{"formula": "amorphous InGaZnO4 of low density (4.75 g/cm³)", "case": "O atom (bonded to 3 Ga and 1 Zn; 3.61 Å from the defect) at an O vacancy holding one H (charge +1; as H on metal; the missing O was bonded to 2 In and 1 Ga; nearest metals Ga at 1.8 Å, In at 2.3 Å, In at 2.4 Å, Ga at 3.3 Å and Zn at 3.4 Å)", "xc": "r2SCAN", "remark": "not checked against measurements; a learned potential made the glass; without the cell's charged background, about 0.2 eV higher per unit of positive charge; with the core hole its sign may differ", "initial-state O 1s binding-energy shift (relative to its element's mean in the defect-free film) [eV]": 1.26, "initial-state O 1s binding-energy shift (relative to the same atom without the defect) [eV]": 0.01}